DFT results

Task: estimate the r²SCAN on r²SCAN+rVV10 geometries result for one NO molecule in organosilicate glass (SiCOH) with CH2 as a quarter of its bridges (modelled as Si32C16O48H32) (at one cell's bottleneck, in a ring of 7 Si and 7 O atoms, centred 2.4 Å from the nearest atom of the undisturbed glass, closest contact N to O 2.57 Å) (remark: not checked against measurements; the glass is a bond-switching model; the search can miss sites where the gas takes an electron or reacts).
Answer: overall permeation barrier along the optimal minimum-energy path (MEP) through the glass, referenced to the isolated gas species 0.44 eV and activation energy for diffusion, from the most stable site to the top of the easiest path through the glass 0.54 eV